First-principles data

| compound | symmetry | system | theory | result |
|---|---|---|---|---|
| Co2ZnGe (110) surface | No. 123 | 6.0 Å film | v2-sregTM | theoretical VBM–CBM gap 0.00 eV |
| Ta3MoSi2 | Fmm2 | - | PET-OMat-S (machine-learned potential) | lowest optical phonon frequency at Γ (imaginary shown as negative) 110.1 1/cm |
| Ba2MgAu | R3m | Pb substituting for Mg, 1 in 7 | rev-vdW-DF2 | DOS near EF (about ±0.4 eV) 0.942 states/eV per atom |
| MnFeGa | I4mm | - | PBEsol | lattice parameter a 2.596 angstrom; lattice constant c 10.04 angstrom; mass per unit volume 8.857 g/cm3; nearest-neighbor distance averaged over all atoms 2.406 angstrom; smallest interatomic separation 2.337 angstrom |